DFT results

r2SCAN+rVV10 predicts that atomic O adsorbed on bare α-quartz SiO2(0001), closed by siloxane bridges (0.70 adsorbates per nm²) has a shortest nonbonded distance from adsorbate O to surface O of 2.58 Å. optB88-vdW//rev-vdW-DF2 predicts that *CH₃C(C)C(C)CHCHCC → *CH₂C(C)C(C)CHCHCC + *H over Ru(0001) (remark: not checked against measurements) has a reaction energy (each species adsorbed separately) of 0.00 eV. ωB97M-V//ωB97X-D3(BJ) gives the gas-phase dissociation BCl3(PMe3)⁺ (in loosely held pieces) → BCl3⁺ + PMe3 (remark: not checked against measurements) a dissociation energy at 0 K of 3.87 eV. HSE06-D3(BJ)//r2SCAN+rVV10 predicts that the etch reaction HfF4(s) + 2 H2(g) → HfH2F2(g) + 2 HF(g) of solid HfF₄ (C2/c) (remark: only r2SCAN+rVV10 has a lab check's verdict) has an overall reaction energy per atom removed of 6.48 eV. ωB97M-V//ωB97X-D3(BJ) gives gas-phase H⁺ formation via e⁻ + CdH → Cd + H⁺ + 2e⁻ (remark: not checked against measurements) a thermochemical threshold energy at 0 K of 14.27 eV. B2GP-PLYP-D3(BJ)//ωB97X-D3(BJ) predicts that the gas-phase dissociative ionization e⁻ + HfCpH → HfH + Cp⁺ + 2 e⁻ (remark: not checked against measurements; a ground state's spin is unsure; a structure keeps a stray imaginary mode) has a thermochemical threshold energy at 0 K of 12.88 eV. HSE06 predicts that O-for-S substitution in a freestanding 1T-phase PtS₂ monolayer (remark: such sites, shapes and spins missed their lab check) has a net spin moment (charge +1) of 1 μB, a distance from the O atom to its nearest neighbour, Pt (charge +1) of 2.12 Å, a Bader charge of the O atom (charge +1) of -0.71 e, a net spin moment (charge 0) of 0.0 μB, a distance from the O atom to its nearest neighbour, Pt (charge 0) of 2.13 Å and a Bader charge of the O atom (charge 0) of -0.89 e. transition-state theory on RPBE//r2SCAN+rVV10 gives the reaction OH* + N2H4 → NHNH2* + H2O (surface group's replacement) on amorphous InGaZnO4 with 6.9 OH per nm² (1.16 nm² cell) (remark: not checked against measurements; a higher saddle may lie on the way; one patch of a glass that a learned potential made; the barrier may be largely the molecule's release from another site; the products lie above the transition state) a log10 of the rate of crossing the barrier in s⁻¹ (from the gas at 1 Torr, per free site, 200 °C) of -6.5, a log10 of the rate of crossing the barrier in s⁻¹ (from the gas at 1 Torr, per free site, 300 °C) of -5.3 and a log10 of the rate of crossing the barrier in s⁻¹ (from the gas at 1 Torr, per free site, 400 °C) of -4.4. LDA on r2SCAN+rVV10 geometries gives a free-standing wurtzite (P6_3mc) GaN(112̄0) slab with 10 cation layers (double-sided H₂O adsorption, 4 per side per 29 Å² cell) (remark: not checked against measurements) an energy relative to the bulk wurtzite (P63mc) phase and free H2O at 0 K of -347.4 meV per cation. ωB97M-V/SMD//B3LYP-D4 gives the aqueous cleavage of the Si-O bond of Si(OPO(OH)2)(OSiH3)2-OSiH3 (a cluster model of SiO2) by water (3 additional explicit water molecules, pure water, associative mechanism) (remark: this method missed its lab check; the change with temperature is unreliable) a Gibbs energy barrier at 80 °C (largest rise from the reactants or any minimum reached first) of 62.6 kJ/mol, a log10 of the Eyring rate per bond in s⁻¹ (80 °C, in pure water) of 3.6, a Gibbs energy barrier at 160 °C (largest rise from the reactants or any minimum reached first) of 69.4 kJ/mol and a log10 of the Eyring rate per bond in s⁻¹ (160 °C, in pure water) of 4.6. DD-PBE0 on HSE06 geometries gives the Geᵢ defect in Si (silicon) (charge +1, spin 1/2, about C3v symmetry, nucleus: Si with 4 Si at 2.34 to 2.49 Å and 1 Ge at 2.46 Å, 2.46 Å from the atom with the most spin, mean of 3 alike) (remark: this charge is never the stable one; probably depends on the cell's size; the isotropic part lacks core polarization) an isotropic ²⁹Si hyperfine coupling a of -29.1 MHz and an axial ²⁹Si hyperfine coupling b (A∥ = a + 2b) of -2.26 MHz. r2SCAN-D4//ωB97X-D3(BJ) predicts that the addition reaction CrO₂Cl₂ + H₂ → Cr(OH)₂Cl₂ in the gas phase (remark: not checked against measurements) has an activation enthalpy at 298 K (from separated reactants, singlet path) of 113.4 kJ/mol. scalar-relativistic MP2 predicts that an isolated neutral Ne–Nb atom pair (lowest state found, E(AB) − E(A) − E(B)) (remark: not checked against measurements) has an interaction energy (2.2 Å apart) of 0.353 eV, an interaction energy (2.4 Å apart) of 0.175 eV and an interaction energy (2.6 Å apart) of 0.100 eV. CCSD(T)//ωB97X-D3(BJ) gives Cl⁻ production by DEA to gas-phase V(SiH₃)Cl₃ with V(SiH₃)Cl₂ as the neutral fragment (remark: not checked against measurements; some of this molecule's thresholds have a large triples correction) a thermochemical threshold energy at 0 K of 0.11 eV. HSE06 predicts that P42/nmc-phase ZrO₂ with 6.25% La and 6.25% Al cation substitution, compensated by vacancies on 3.12% of the O sites (0 GPa, Zr₂₈La₂Al₂O₆₂ quasirandom supercell, single configuration) (remark: not checked against measurements; the tetragonal cell is distorted, and is tetragonal only on average) has a shortest edge of the pseudocubic cell of 5.109 Å, a middle edge of the pseudocubic cell of 5.116 Å and a longest edge of the pseudocubic cell of 5.180 Å. LDA on r2SCAN+rVV10 geometries predicts that a polar o-phase (Pca21) Hf₀.₅Zr₀.₅O₂ (011) film with 8 layers of metal ions and vacuum on both sides (P along c, Hf and Zr ordered on alternate planes, 1×2 in-plane supercell, transfer of 1 O²⁻ per 75 Å² from the negative side to the positive side) (remark: not checked against measurements) has a surface energy (mean of both faces) of 1.78 J/m2, an energy relative to the bulk monoclinic (P21/c) phase of 562.6 meV per cation, an energy of the crystal that it was cut from relative to the bulk monoclinic (P21/c) phase of 43.3 meV per cation and a vacuum level at the polarization's positive face minus that at its negative face of -0.17 eV. r²SCAN gives an O atom (bonded to 2 In and 2 Zn; 3.02 Å from the defect) at an O vacancy holding one H (charge +1; as H on metal; the missing O was bonded to 1 In and 3 Zn; nearest metals Zn at 1.9 Å, In at 1.9 Å, Zn at 2.1 Å, Zn at 2.6 Å and Zn at 3.3 Å) in a-InZnO (In:Zn = 1:1) (remark: such values missed their lab check; a learned potential made the glass) a quadrupole coupling C_Q of ¹⁷O of 3.59 MHz and a field-gradient asymmetry η of 0.39. transition-state theory on rev-vdW-DF2//r2SCAN+rVV10 (no better than guessing on published processes) predicts that the initial uptake of bis(ethylcyclopentadienyl)ruthenium after the inhibitor diethyl sulfide (100 Pa; a full layer wherever it stays) on bare Ru(0001) versus amorphous Si3N4 with 4.3 NH2 and 4.3 NH per nm² (precursor at 10 Pa) (remark: this method missed its lab check on sticking probabilities; first steps on ideal surfaces, not a film's selectivity; one patch of a glass that a learned potential made; the slab has a lower form; this approach missed its lab check on selectivity; uptake on Ru(0001) is rough; uptake on Si3N4 is rough) has a log10 of the uptake rate on Ru(0001) over that on Si3N4 (150 °C) of 11.2, a log10 of the uptake rate on Ru(0001) over that on Si3N4 (250 °C) of 9.1 and a log10 of the uptake rate on Ru(0001) over that on Si3N4 (350 °C) of 7.6. PBE0-D3(BJ) gives the gas-phase reaction TiCl3(Me-amd) → TiCl3 + Me-amd (Me-amd: N,N'-dimethylacetamidinato) (remark: not checked against measurements) a bond dissociation enthalpy at 298 K of 332.1 kJ/mol and a reaction entropy at 298 K and 1 bar of 174 J/(mol K). LAK with a full core hole on r2SCAN geometries gives an O atom (neighbours In at 2.11 Å (which has 5 O), In at 2.12 Å (6 O), In at 2.21 Å (5 O), In at 2.32 Å (6 O)) in amorphous mixed oxide of indium, gallium and zinc in the atomic proportions 2:1:1 (defect-free, melt-quenched sample 4, broadened by 1 eV, energy scale aligned to the experimental peak of ZnO) (remark: not checked against measurements; a learned potential made the glass) a peak cross-section of the O K-edge absorption (1st of 2 peaks) of 1.01 Mb and a peak cross-section of the O K-edge absorption (2nd of 2 peaks) of 0.71 Mb. r²SCAN predicts that interstitial C at the Σ9 (221)[1-10] symmetric tilt grain boundary in CsCl-type RuAl (one solute atom per 0.80 nm²) (remark: not checked against measurements) has a Rice-Wang change in the work of separation per solute atom (negative if embrittling) (solute left where the cleavage finds it) of -0.31 eV, a change in the work of separation per area (solute left where the cleavage finds it) of -0.06 J/m² and a free-surface segregation energy from an interstitial site in bulk RuAl (negative if bound) (solute left where the cleavage finds it) of -1.28 eV. r2SCAN+rVV10 predicts that a polar o-phase (Pca21) ZrO₂ (011) film with 8 layers of metal ions and vacuum on both sides (c as the polar axis, uptake of 3 HF per surface in a 38 Å² cell) (remark: not checked against measurements; sensitive to the arrangement of H; the k-mesh can miss a band edge) has an ionisation energy (polarization's positive face) of 6.44 eV, an ionisation energy (polarization's negative face) of 7.80 eV, an electron affinity (polarization's positive face) of 3.11 eV, an electron affinity (polarization's negative face) of 4.48 eV and a calculated band gap (counting any surface states) of 3.32 eV. r2SCAN+rVV10 predicts that a polar o-phase (Pca21) ZrO₂ (001) layer between two grounded Si-terminated NiSi₂ (001) contacts (thickness = 8 cation planes, misfit strain applied to the fluorite-type NiSi₂ electrodes, abrupt interfaces and a single domain assumed, polarization w.r.t. nonpolar cubic fluorite) (remark: the same calculation in HSE06 missed its lab check; the electrode is strained by up to 5.8%; an electrode reconstructed) has an electron barrier (interface that the polarization points away from) of 1.22 eV, an electron barrier (interface that the polarization points toward) of 1.04 eV, a hole barrier (interface that the polarization points away from) of 3.15 eV and a hole barrier (interface that the polarization points toward) of 3.33 eV. r²SCAN gives a Zn vacancy containing extra H near the interface of amorphous HfO₂ on amorphous InGaZn₄O₇ (distance from interface 1 into the amorphous InGaZn₄O₇: 2.2 Å) (remark: one site in one model; the defect moves or rebonds away from this site; includes a wider rearrangement of the stack; the passivant doesn't stay bonded at the defect; not checked against measurements) a binding energy (positive if bound) relative to a free H atom (charge +1 before and after) of 4.36 eV and a binding energy (positive if bound) relative to a free H atom (Fermi level at the VBM of amorphous InGaZn4O7) of 4.86 eV. rev-vdW-DF2 predicts that MoO(NH)Cl4 adsorbed on Mo/N-terminated β-Mo2N(001) has a N-H bond length within the adsorbate of 1.03 Å and a Mo-O bond length within the adsorbate of 2.17 Å. RPBE//rev-vdW-DF2 gives the reaction HCl* → Cl* + H* on Si-terminated C54-TiSi2(111) precovered with 7.3 Cl per nm² (slab cell with a surface area of 1.36 nm²) (remark: the layer has a lower arrangement that the search missed; the surface itself rearranges; counts from the reactant's rearranged layer; the top may be too high, as its layer is in a higher form than the reactant's; may include a further rebuilding of the surface) an energy of the transition state relative to the gas-phase reactant of 0.38 eV and an energy of the transition state less that on the clean surface, both relative to the gas of 0.14 eV. ωB97M-V//ωB97X-D3(BJ) predicts that gaseous ZnMe(nPr) (name: methyl(propyl)zinc) (remark: not checked against measurements) has an adiabatic ionization energy of 8.39 eV. r²SCAN gives the Si(Hf)–Zr(Hf) pair in polar orthorhombic hafnium oxide (Pca2₁, orthorhombic) (charge -2, C1 symmetry, atom: the defect's Si, with 3 O as neighbours) an on-site force constant (stiffest axis, with all other atoms held) of 18.8 eV/Å², an on-site force constant (middle axis, with all other atoms held) of 15.4 eV/Å² and an on-site force constant (softest axis, with all other atoms held) of 12.5 eV/Å². RPBE on r2SCAN geometries gives vacancy-mediated migration of sodium in MoSi₂ (molybdenum disilicide) (I4/mmm, tetragonal) (occupying the Si lattice site, associated with a missing Si atom) (remark: the same calculation in r2SCAN missed its lab check; may not be converged with the cell's size) an activation energy of diffusion at a fixed vacancy concentration of 0.96 eV. HSE06 predicts that oxygen vacancy with 2 incorporated hydrogen atoms near the interface of amorphous HfO₂ on amorphous In₂O₃ (distance from interface 1 into the amorphous In₂O₃: 6.5 Å) (remark: one site in one model; a lower structure may be missing; includes a wider rearrangement of the stack; not checked against measurements) has a binding energy (positive if bound) relative to 2 free H atoms (charge +2 before and after) of 5.58 eV. scalar-relativistic Hartree-Fock gives an isolated neutral Kr–Te atom pair (lowest-energy state found, zero impact parameter, as a function of c.m. collision energy) (remark: not checked against measurements) a distance of closest approach (at 1000 eV) of 0.691 Å and a distance of closest approach (at 3000 eV) of 0.4838 Å. r2SCAN+rVV10 predicts that the P21/c monoclinic phase of ZrO₂ with Y dopants at 12.5% of cation sites and charge-neutralizing O vacancies at 3.12% of sites (0 GPa, Zr₂₈Y₄O₆₂ quasirandom supercell, single configuration) has a mean static permittivity (at fixed strain) of 19.3, a mean optical permittivity of 4.70, a lowest principal static permittivity (at fixed strain) of 16.6, a middle principal static permittivity (at fixed strain) of 19.8 and a highest principal static permittivity (at fixed strain) of 21.5.